At the ωB97X-D3(BJ) level, the pre-reactive complex in the gas-phase insertion reaction of RuF5 with SiF2 to give Ru(SiF3)F4 (quartet state) shows a r(Ru–F) of the scissile bond of 2.24 Å, a Ru–F Mayer BO (bond cleaved in the reaction) of 0.18, a Ru–Si separation for the bond created by the reaction of 3.48 Å, a bond order (Mayer) of the Ru–Si bond formed on going from reactants to products of 0.02, a Si–F separation for the bond created by the reaction of 1.64 Å and a bond order (Mayer) of the Si–F bond formed on going from reactants to products of 0.92.